Q: What does r2SCAN meta-GGA give for Co4Ni8Cu [C2/m]?
A: The magnetization M is 1.0 μB/atom.

Task: estimate the r2SCAN meta-GGA result for the (100) surface of UFe2CSi [Cmcm] (7.3 Å film) (remark: doubtful: the cells may be in different spin or electronic states, so their differences needn't come from the stated change).
Answer: magnetization M 0.4 μB/atom